Simulation summary

According to PBE, IrO2(001) (P42/mnm, #136) (thickness t = 9.5 Å) has a DOS within ~0.2 eV of EF of 0.680 states/eV per atom.

At the PBEsol level, the (001) surface of rock-salt HfN (Fm-3m) (4.5 Å film) shows a DOS within ~0.2 eV of EF of 0.472 states/eV per atom.

According to LDA, CoFe (Cmmm, #65) has a DOS within ~0.2 eV of EF of 1.114 states/eV per atom, an average Fermi velocity of 3.179 10⁵ m/s, a spin polarization around the Fermi energy of -54.00 % and a maximum local spin moment of 2.445 Bohr magnetons. When Fe0.5Co0.5 (B2, Pm-3m) is measured, the ordered moment is 3 μB (for Fe, ordered alloy, approximate value, polarised neutron diffraction).

According to r2SCAN, SSeZr (P63mc, #186) (remark: doubtful) has a DOS within ~0.2 eV of EF of 0.084 states/eV per atom.

According to LDA, AgAl2Co(110) (P4/mmm, #123) (thickness t = 4.0 Å) has a DOS within ~0.2 eV of EF of 0.724 states/eV per atom, a spin polarization around the Fermi energy of -6.55 % and a maximum local spin moment of 0.161 Bohr magnetons.

At the PBEsol level, MnPV(100) (P4/nmm, #129) (thickness t = 8.7 Å) (remark: doubtful) shows a DOS within ~0.2 eV of EF of 0.883 states/eV per atom, a spin polarization around the Fermi energy of -3.26 % and a maximum local spin moment of 2.938 Bohr magnetons.

At the PBE+rVV10L level, a sheet of NbMoSe4 (Pmma) (1 layer) shows a DOS within ~0.2 eV of EF of 0.694 states/eV per atom.

At the r2SCAN level, the (100) surface of In4GaTe5 (C2/m) (6.2 Å film) (remark: doubtful) shows a DOS within ~0.2 eV of EF of 0.170 states/eV per atom.

According to PBE, MoNiTiW(110) (F-43m, #216) (thickness t = 4.4 Å) has a DOS within ~0.2 eV of EF of 1.123 states/eV per atom.

According to PBEsol, NaCl-type CHf(001) (thickness t = 6.9 Å) has a DOS within ~0.2 eV of EF of 0.171 states/eV per atom.

According to PBE, MoNi(110) (P4/nmm, #129) (thickness t = 11.1 Å) has a DOS within ~0.2 eV of EF of 1.294 states/eV per atom.

At the PBE level, Hf2N5Ti3(001) (Immm, #71) (thickness t = 7.6 Å) shows a DOS within ~0.2 eV of EF of 0.637 states/eV per atom.